Computed values

At the HSE level, a H interstitial defect (H_i) in LaNb7O12 [P2_1/c] shows a transition level above valence band (+1/0) of 1.16 eV and a transition level below conduction band (+1/0) of 0.04 eV.

At the r2SCAN+U level, a random alloy of CaV1.5Sc0.5O4 [P21/c] shows a volume of 10.9 Å³/atom.